PBE run on LaYGa2O6 (R32), -1% uniaxial strain along [0001] finished: computed band gap = 3.92 eV